Calculated properties

Ba₃NSn (P6₃/mmc) was studied in r²SCAN+rVV10, where its 5p-projected electron count per Ba site in the occupied bands equals 6.0, its barycentre of the filled part of the Ba 5p band referenced to the Fermi energy equals -13.17 eV, its 5s-projected electron count per Sn site in the occupied bands equals 1.8, its barycentre of the filled part of the Sn 5s band referenced to the Fermi energy equals -6.13 eV, its 5p-projected electron count per Sn site in the occupied bands equals 3.9 and its barycentre of the filled part of the Sn 5p band referenced to the Fermi energy equals -0.59 eV.

Within DFT (r2SCAN), Hf3TiIn4 (Pmna) is found to have a 5p-projected electron count per In site in the occupied bands of 2.3 and a barycentre of the filled part of the In 5p band referenced to the Fermi energy of -3.23 eV.

Rb2TmBiS4 (P2/m) was studied in r²SCAN+rVV10, where its 4p-projected electron count per Rb site in the occupied bands equals 6.0, its mean energy of the filled rubidium 4p states measured from the valence band edge equals -10.56 eV, its 5d-projected electron count per Tm site in the occupied bands equals 1.8, its 6s-projected electron count per Bi site in the occupied bands equals 2.0, its mean energy of the filled bismuth 6s states measured from the valence band edge equals -9.51 eV and its 6p-projected electron count per Bi site in the occupied bands equals 2.1.

Within r²SCAN+U, Rb2KWF6 (Fm-3m) is found to have a 2p-projected electron count per F site in the occupied bands of 5.7 and a mean energy of the filled fluorine 2p states measured from the valence band edge of -4.97 eV.

PdS₄Ti₂ (C2/m) was studied in DFT (r2SCAN), where its 4d-projected electron count per Pd site in the occupied bands equals 9.0, its barycentre of the filled part of the Pd 4d band referenced to the Fermi energy equals -2.94 eV, its 3d-projected electron count per Ti site in the occupied bands equals 2.7, its barycentre of the filled part of the Ti 3d band referenced to the Fermi energy equals -3.35 eV, its 3p-projected electron count per S site in the occupied bands equals 4.6 and its barycentre of the filled part of the S 3p band referenced to the Fermi energy equals -4.18 eV.

Within r²SCAN+U, CoMnRuO6 (P42nm) is found to have a 3d-projected electron count per Co site in the occupied bands of 7.1, a barycentre of the filled part of the Co 3d band referenced to the Fermi energy of -3.10 eV, a 3d-projected electron count per Mn site in the occupied bands of 4.8, a barycentre of the filled part of the Mn 3d band referenced to the Fermi energy of -4.85 eV, a 4d-projected electron count per Ru site in the occupied bands of 5.7 and a barycentre of the filled part of the Ru 4d band referenced to the Fermi energy of -4.00 eV.

Within DFT (r2SCAN), Ga₂Pd₆Sr₃ (Im-3m) is found to have a 4d-projected electron count per Pd site in the occupied bands of 9.5, a barycentre of the filled part of the Pd 4d band referenced to the Fermi energy of -2.92 eV, a 4s-projected electron count per Ga site in the occupied bands of 1.4, a barycentre of the filled part of the Ga 4s band referenced to the Fermi energy of -6.61 eV, a 4p-projected electron count per Ga site in the occupied bands of 2.3 and a barycentre of the filled part of the Ga 4p band referenced to the Fermi energy of -3.01 eV.

Au₄Ca₂Sr (Immm) was studied in DFT (r2SCAN), where its 5d-projected electron count per Au site in the occupied bands equals 9.8 and its barycentre of the filled part of the Au 5d band referenced to the Fermi energy equals -4.62 eV.